Simulation summary

TM gives CdHg2Zn3S6 (space group P3m1) an average volume per atom of 22.3 Å³ per atom.
r2SCAN meta-GGA predicts that SnHfSiGeO7 (space group P1) ([001] axis strained uniaxially by -2.4%) has an average volume per atom of 13.0 Å³ per atom.